Simulation summary

With HSE, we obtain for the Os_{In} defect in bixbyite diindium trioxide (space group #206) (charge +1, spin 1, on the In site with 6 O at a mean 2.18 Å, about Ci symmetry, nucleus: In with 6 O at 2.13 to 2.24 Å, 3.36 Å from the atom with the most spin, mean of 2 alike) a C_Q(¹¹⁵In) of 138 MHz, an EFG asymmetry (V_xx − V_yy)/V_zz of 0.62 and a local spin population from Voronoi analysis of 0.000 electrons.